DFT results

With r²SCAN on HSE06 geometries, we obtain for the zirconium-zirconium pair (Zr(Hf)–Zr(Hf)) in orthorhombic HfO2 (hafnium(IV) oxide) in Pca2_1 (charge -1, spin 1/2, about C1 symmetry, nucleus: Hf with 7 O at 2.05 to 2.21 Å, 3.4 Å from the atom with the most spin) (remark: hardly checked against measurements for such a metal; the electron may be partly the host's own; the isotropic part lacks core polarization) an isotropic hyperfine coupling constant of ¹⁷⁷Hf of -7.65 MHz and a ¹⁷⁷Hf anisotropic hyperfine parameter b (A∥ = a + 2b) of 0.72 MHz.